Simulation summary

Q: What does GGA-PBEsol give for Ca2Ag2ZrSe4S (#8)?
A: The heat of formation is -1.20 eV/atom.

Q: What does PET-OMAD-S (machine-learned potential) give for ZrPd3Te2Se6 (#1)?
A: The heat of formation is -0.50 eV/atom.

Task: estimate the OFR2 result for ScLiAlSn (Pmmm).
Answer: heat of formation -0.47 eV/atom

Task: estimate the GGA-PBEsol result for Ba2CaTe3 (#164).
Answer: heat of formation -1.73 eV/atom

Task: estimate the DFT-LDA result for ZrNi2Ge (#194) (remark: doubtful: it includes the strain energy of another functional's geometry).
Answer: heat of formation -0.70 eV/atom

Task: estimate the HSE result for Sr2Ni3ZnGe4 (#115).
Answer: heat of formation -0.44 eV/atom

Q: What does MACE-MPA-0+D3(BJ) (machine-learned potential) give for LaAuTe2 (#7)?
A: The heat of formation is -0.82 eV/atom.

Q: What does PET-MAD-S 1.6 (machine-learned potential) give for BaInSiF (#129)?
A: The heat of formation is -1.73 eV/atom.

Task: estimate the r²SCAN result for Hf6CoSe2 (#189).
Answer: heat of formation -0.64 eV/atom

Task: estimate the r²SCAN result for ZrAuSb (#62).
Answer: heat of formation -0.47 eV/atom

Q: What does r²SCAN give for HfTaSiGe (#11)?
A: The heat of formation is -0.49 eV/atom.

Q: What does HSE give for Ca2PdAu3Cd2 (#156)?
A: The heat of formation is -0.61 eV/atom.

Q: What does r²SCAN give for La2AsTe (#194)?
A: The heat of formation is -1.89 eV/atom.

Q: What does rev-vdW-DF2 give for WAl5 (#155) (remark: doubtful: it includes the strain energy of another functional's geometry)?
A: The heat of formation is -0.12 eV/atom.

Task: estimate the rev-vdW-DF2 result for Bi3S3Te2 (#139).
Answer: heat of formation -0.13 eV/atom

Task: estimate the TM result for Zr7TaSi8 (Cm) (remark: doubtful: it includes the strain energy of another functional's geometry).
Answer: heat of formation -1.03 eV/atom

Q: What does TM give for Sr2LiAgIn4Si2 (#38) (remark: doubtful: it includes the strain energy of another functional's geometry)?
A: The heat of formation is -0.33 eV/atom.

Task: estimate the r²SCAN result for In4Bi3PS4 (#8) (remark: doubtful: it includes the strain energy of another functional's geometry).
Answer: heat of formation -0.41 eV/atom

Q: What does AM05 give for ZrNb2Si3Ge3 (#5) (remark: doubtful: it includes the strain energy of another functional's geometry)?
A: The heat of formation is -0.59 eV/atom.

Measurements on PuS (Fm-3m) find a formation enthalpy of -105 kcal/mol (298 K).
Q: What does r²SCAN give for PuS (#194) (starting model isostructural with NiAs)?
A: The heat of formation is -2.02 eV/atom.

Q: What does HSE give for Pd2AuCuSn4 (P312) (remark: doubtful: it includes the strain energy of another functional's geometry)?
A: The heat of formation is -0.36 eV/atom.

Task: estimate the GGA-PBEsol result for Pt2Si3 (P-3m1).
Answer: heat of formation -0.40 eV/atom

Task: estimate the LAK result for Li3SbS4 (I4/mmm) (remark: doubtful: it includes the strain energy of another functional's geometry).
Answer: heat of formation -0.84 eV/atom

Q: What does r²SCAN give for Ta5Cu (#12)?
A: The heat of formation is 0.17 eV/atom.

Q: What does DFT-LDA give for PuIn3 (#123) (remark: not the ground state; doubtful: it includes the strain energy of another functional's geometry)?
A: The heat of formation is -0.25 eV/atom.

Q: What does GGA-PBEsol give for NbIr (#10)?
A: The heat of formation is -0.53 eV/atom.

Task: estimate the DFT-LDA result for FePt2Ga (P4/mmm).
Answer: heat of formation -0.34 eV/atom

Q: What does SevenNet-l3i5 (machine-learned potential) give for TiPtSi (P-62m)?
A: The heat of formation is -0.98 eV/atom.

Q: What does PET-OMAD-S+D3(BJ) (machine-learned potential) give for TiSeS4 (#10) (remark: doubtful: it relaxed to a cell whose proportions differ from the given one's by over 8%)?
A: The heat of formation is -0.69 eV/atom.

Task: estimate the r²SCAN result for Ni2CoSn (#216) (remark: doubtful).
Answer: heat of formation 0.02 eV/atom

Q: What does TPSS give for Ba2TlSbO6 (#123) (remark: doubtful: it includes the strain energy of another functional's geometry)?
A: The heat of formation is -1.90 eV/atom.

Q: What does MS-PBEl give for CoNi3 (#139) (remark: doubtful: it includes the strain energy of another functional's geometry)?
A: The heat of formation is -0.01 eV/atom.